Simulation summary

LiAlTe2 (I-42d) was studied in r2SCANh, where its total (electronic + ionic) dielectric constant equals 7.5. Within GGA-PBEsol, Ba2TiSi2O8 (P4bm) is found to have a magnetization M of 0.00 μ_B/atom. DyTiO3Cl (C2/m) was studied in HSE (remark: 4f levels left out), where its theoretical band gap equals 4.97 eV. Within r²SCAN, CaF2-type PtGa2 is found to have a B0 of 135 GPa.